amorphous InGaZnO_x (In/Ga/Zn molar ratio 3/1/2), O atom (bonded to 2 In and 2 Zn; 2.43 Å from the defect) at interstitial H (charge -1; as H on metal; nearest metals Zn at 1.8 Å, In at 1.9 Å, In at 2.8 Å, Zn at 3.1 Å and Ga at 3.3 Å); r²SCAN (remark: not checked against measurements; a learned potential made the glass; usually not the lowest form at this charge; without the cell's charged background, about 0.2 eV higher per unit of positive charge; with the core hole its sign may differ); initial-state O 1s core-level binding energy shift relative to the O average in the defect-free film -0.53 eV; O 1s BE shift (initial state only, same atom, defective minus pristine) -0.38 eV
Si dangling bond (backed by two O and one Ge) with added F near the interface of SiO2 on Ge(001), z = 1.1 Å into amorphous SiO2, with z = 0 at interface 2; r²SCAN (remark: one site in one model; the site was built around H, so may be tight; a lower structure may be missing; not checked against measurements); F binding energy with respect to the isolated atom, Fermi energy at the valence-band edge of Ge (positive if binding is favourable) 5.56 eV; binding energy E_b with respect to a free F atom (E_F at Ge mid-gap, E_b > 0 if bound) 5.69 eV; E_bind (isolated F atom reference, E_F = E_CBM(Ge), > 0 if bound) 5.82 eV
pristine Mo(110), surface Mo atom (bonded to H and 10 Mo, and to 2 B of the adsorbate; level with the adsorbate-free surface's top heavy atom) beside reacted B2H6 (split into B2H5 (on Mo) and H (on Mo)), adsorbate coverage of 0.89 per nm²; RPBE ΔSCF on r2SCAN+rVV10 geometries (remark: its lab check passed, but had no case like this; other products may be lower); Mo 3d5/2 binding energy (referenced to the Fermi level, calibrated to one measured line) 227.67 eV; XPS chemical shift of Mo 3d5/2 from the substrate component -0.23 eV
a-Si3N4 with 4.3 NH2/nm² and 4.3 NH/nm², reaction N-H* + HfCl4 → N-HfCl3* + HCl at a full inhibitor layer of benzotriazole (bound by benzotriazole + NH2* → C6H4N3* + NH3; 3.4 per nm²), 1.16 nm² supercell; r2SCAN+rVV10 (remark: not checked against measurements; its edge-sharing tetrahedra may be unusually reactive; one patch of a glass that a learned potential made; the slab has a lower form); net reaction energy with reactants and products at infinite separation 0.50 eV
amorphous Al2O3 film surface carrying 7.2 fluorine atoms per nm², reaction Al* + 3 F* + HCl(g) → Al vacancy + AlF2Cl(g) + HF(g) at a top Al atom (originally bonded to 2 O and 2 F), 1.11 nm² surface cell; rev-vdW-DF2//r2SCAN+rVV10 (remark: r2SCAN+rVV10 missed its lab check on which materials etch; one patch of a glass that a learned potential made; the surface is metastable, as it has a lower form); ΔE_rxn per atom removed (overall reaction) 3.00 eV
amorphous InGaZnO4 with a low mass density of 5.53 g cm⁻³, O atom (bonded to 1 In, 1 Ga and 1 Zn; 2.99 Å from the defect) at interstitial H (charge -1; as H on metal; nearest metals Zn at 1.7 Å, Zn at 1.7 Å, Ga at 3.3 Å, Zn at 3.5 Å and In at 3.7 Å); r²SCAN (remark: such values missed their lab check; a learned potential made the glass; usually not the lowest form at this charge); nuclear quadrupole coupling constant C_Q of ¹⁷O 4.06 MHz; asymmetry parameter η of the electric field gradient tensor 0.36
perovskite SrTiO3 with 1 Sr replaced by Ba in a supercell of 4 formula units, (001) film at -2% biaxial strain, space group Cmm2, pseudocubic axes a ≤ b, single domain at 0 K and fixed strain; LDA (remark: the same calculation in r2SCAN+rVV10 missed its lab check; for one orientation of the dopants; the cell is polar, so this may be a frozen ferroelectric's response; omits the quantum motion that keeps real SrTiO3 non-polar); mean static relative permittivity 87.5; static relative permittivity along the film normal 59.0; static dielectric constant along a 93.9; static κ along the b axis 110; static dielectric tensor component ε_cc 59.0
wurtzite AlN (space group P63mc), Mo on Al's site, charge +1, 2 unpaired electrons, no free-carrier scattering, 1e20 defects/cm³; PBEsol (partly with r2SCAN force constants) + T-matrix and Boltzmann transport (remark: the same calculation in r2SCAN missed its lab check on dopants that give free carriers; the defect's scattering is probably a little low; leaves out scattering by the defect's spin or reorientation); phonon thermal conductivity normal to the c-axis at 300 K 122 W/(m K); κ_ph(300 K) along c 119 W/(m K)
substitutional Ag on one Si site 6.1 Å below the Si-terminated CoSi2(111) surface; r2SCAN+rVV10 on rescaled rev-vdW-DF2 geometries (remark: the same calculation in rev-vdW-DF2 missed its lab check on pure metals; the thin clean slab is slightly more stable with its upper planes slid); Ag_Si defect formation energy with chemical potentials from solid Ag and solid Si 2.55 eV
gas-phase dissociative ionization e⁻ + HfF4(SMe2) → HfF4 + Me2S⁺ + 2 e⁻; B2GP-PLYP-D3(BJ)//ωB97X-D3(BJ) (remark: not checked against measurements); 0 K thermochemical limit for the reaction 9.37 eV
O_i in a-In-Zn-O (In:Zn = 2:1); DD-PBE0 (remark: a learned potential made the glass; not checked against measurements, and a related check on crystals missed); standard deviation among sites of the thermodynamic charge transition level (0/-2) 0.16 eV; site-to-site standard deviation of the charge transition level ε(0/-2) relative to the VBM 0.16 eV
LuSi (space group Cmcm), Lu-Si divacancy; RPBE (remark: not checked against measurements); binding energy of the complex (Si vacancy and Lu vacancy, > 0 is attractive) 0.66 eV
ZnCl adsorbed on Rh(111) already carrying 11.9 Zn adatoms per square nanometre, surface cell area 1.01 nm²; r2SCAN+rVV10//rev-vdW-DF2 (remark: the same calculation in rev-vdW-DF2 missed its lab check on clean surfaces; the surface itself rearranges; the slab's lower magnetic state isn't used); formation energy w.r.t. Zn(s) + HCl(g) + H2(g) -2.63 eV; weakening of adsorption relative to the clean surface (positive if weaker) -0.87 eV
unimolecular decomposition of AlClBr(g) to AlBr(g) and Cl(g); r2SCAN-D4//ωB97X-D3(BJ) (remark: not checked against measurements); BDE(0 K) 3.35 eV
undercoordinated Si site (three C neighbors, one dangling bond) to which F has been added near the boundary between SiO2 and the polar planes of 4H-SiC, 0.8 Å into the 4H-SiC from its (0001) silicon-face interface with SiO2 (interface 1); r²SCAN (remark: one site in one model; the site was built around H, so may be tight; a lower structure may be missing; not checked against measurements); passivation reaction energy referenced to F2 molecules, with the Fermi level at midgap of 4H-SiC (negative = exothermic) -5.21 eV; passivation reaction energy (negative if exothermic) from HF, releasing 1/2 H2 (Fermi level at mid-gap of 4H-SiC) -2.39 eV
S on Ti's site in free-standing monolayer TiS3; HSE06 (remark: such values missed their lab check); E(+1/0) - E_VBM -0.05 eV; E_CBM - E(+1/0) 1.14 eV; (+1/0) charge transition level relative to the vacuum level -5.82 eV
alpha-quartz silica, N_{O}–C_{O} pair, charge state +1; r²SCAN (remark: such values missed their lab check); initial-state shift in O 1s core-electron binding energy (ΔCEBE) from its perfect-crystal value, for a single atom 2.6 Å from the defect center 1.27 eV; initial-state O 1s core-level binding energy shift relative to the pristine crystal, averaged over 2 atoms at 2.8 Å from the defect center (lower value of 2 inequivalent site types at that distance) 1.06 eV; initial-state ΔE_B(O 1s) w.r.t. perfect crystal (one atom at r = 2.8 Å from defect center, higher-valued of 2 site types at this r) 1.20 eV; initial-state O 1s ΔBE referenced to the defect-free host (1 atom, distance to defect center 3.1 Å, algebraic minimum over 2 nonequivalent sites at that distance) 1.08 eV; initial-state ΔE_B(O 1s) w.r.t. perfect crystal (one atom at r = 3.1 Å from defect center, higher-valued of 2 site types at this r) 1.16 eV; initial-state shift in O 1s core-electron binding energy (ΔCEBE) from its perfect-crystal value, for a single atom 3.3 Å from the defect center 1.25 eV
interstitial H in amorphous In-Ga oxide (In:Ga = 1:1), mean over samples; HSE06 (relaxed in HSE06) (remark: a learned potential made the glass; not checked against measurements; the RPA puts such levels lower in energy); (+1/-1) transition level below the conduction band minimum (most stable site for each charge state, hydride only for charge -1) -0.98 eV
monoclinic hafnium oxide, V_{O}–F_{O} pair, at O sites with 4 Hf neighbors (average 2.20 Å) and 3 Hf neighbors (average 2.08 Å), spin moment 0 μB in the -1 charge state and 1 μB in the -2 charge state; r2SCAN + one-dimensional multiphonon theory with HSE06 coupling (remark: a lower electronic state was found; one charge would lose its carrier to a band; such values missed their lab check badly, and real capture can be far faster); direct non-radiative multiphonon capture cross-section for electrons at 300 K, defect initially in charge state -1 8.4e-20 cm²
CHF2(ads) on Ir(211); rev-vdW-DF2; Bader charge on the adsorbate (net) -0.26 e; adsorption-induced work function shift Δφ for a surface area of 1.09 nm² per adsorbate 0.10 eV; highest-frequency harmonic mode of the adsorbate 2952 cm⁻¹
amorphous In-Ga oxide (In:Ga = 1:2), O atom (bonded to 2 Ga; 1.88 Å from the defect) at interstitial H (charge +1; as a hydroxyl; nearest metals Ga at 2.4 Å, In at 2.5 Å, Ga at 2.6 Å, In at 2.7 Å and Ga at 2.8 Å); HSE06 on r2SCAN geometries (remark: such values missed their lab check; a learned potential made the glass); nuclear quadrupole coupling constant C_Q of ¹⁷O -4.78 MHz
amorphous InGaZnO_x (In/Ga/Zn molar ratio 2/1/1), Ga atom (bonded to 4 O; to 5 O without the defect; 3.95 Å from the defect) at an O vacancy (charge +2; the missing O was bonded to 4 In; nearest metals In at 2.1 Å, In at 2.5 Å, In at 2.6 Å, In at 2.7 Å and Zn at 3.6 Å); r²SCAN (remark: not checked against measurements; a learned potential made the glass; without the cell's charged background, about 0.2 eV higher per unit of positive charge; with the core hole its sign may differ); initial-state Ga 1s core-level binding energy shift relative to the Ga average in the defect-free film 0.19 eV; Ga 1s BE shift (initial state only, same atom, defective minus pristine) 0.25 eV
amorphous InGaZnO_x (In/Ga/Zn molar ratio 1/2/1), O atom (bonded to 2 Ga and 1 Zn; 3.00 Å from the defect) at an O vacancy (charge +2; the missing O was bonded to 1 In, 1 Ga and 1 Zn; nearest metals Zn at 2.1 Å, Ga at 2.7 Å, In at 2.9 Å, Zn at 3.4 Å and Ga at 3.5 Å); LAK on r2SCAN geometries (remark: such values missed their lab check; a learned potential made the glass; includes a lasting rearrangement of the glass); nuclear quadrupole coupling constant C_Q of ¹⁷O -3.62 MHz
reaction C2H6* → 2 CH3* on Si-terminated C49-TiSi2(021) (axes a < c < b); harmonic transition-state theory on r2SCAN+rVV10//rev-vdW-DF2 (remark: the same calculation in rev-vdW-DF2 missed its lab check on barriers); log10(k_1/s⁻¹), forward step, T = 200 °C -9.6; log10(k_1/s⁻¹), forward step, T = 300 °C -5.8; log10(k_1/s⁻¹), forward step, T = 400 °C -3.1; log10 of the reverse reaction rate per site in s⁻¹ at unit coverages and 300 °C -15.4; log10 of the reaction probability per gas-surface collision at 300 °C -17.9